Computed values

| Formula | Space group | Case | Theory | Hole mass (harmonic mean over directions) [m_e] | Energy relative to the unstrained cell [meV/atom] | Uniaxial stress, positive in tension [GPa] |
|---|---|---|---|---|---|---|
| Li5SbO5 | #12 | -1.5% uniaxial strain along [001] | DFT (PBE) | 1.496 | 1.254 | -2.634 |
| delafossite CuTaN2 | - | -1% uniaxial strain along [1-100] | r2SCAN meta-GGA | 0.349 | 1.438 | -3.465 |